SCAN gives ordered NiSi0.5Ge0.5 (Fm-3m, #225) a calculated VBM–CBM gap of 0.0 eV.

HSE06 gives Ge3 Y1 (Cmcm, #63) (pressurized to 6 GPa) a calculated VBM–CBM gap of 0.0 eV.